At the mBEEF level, Ga2 Ge1 Ni9 (P-3m1) (remark: doubtful: it includes the strain energy of another functional's geometry) shows an enthalpy of mixing ΔH_mix from the Pm-3m end members Ni3Ge and Ni3Ga of -2.265 meV/atom.